Computed values

InGaZnO4 (amorphous), Ga atom (bonded to 4 O; 3.80 Å from the defect) at an O vacancy holding two H (charge 0; as two H on metals; the missing O was bonded to 3 In and 1 Zn; nearest metals In at 1.8 Å, Zn at 2.0 Å, In at 2.2 Å, In at 2.6 Å and Ga at 3.5 Å) by HSE06 on r2SCAN geometries (remark: such values missed their lab check; a learned potential made the glass; includes a lasting rearrangement of the glass) → ⁷¹Ga quadrupole coupling constant (C_Q) 11.9 MHz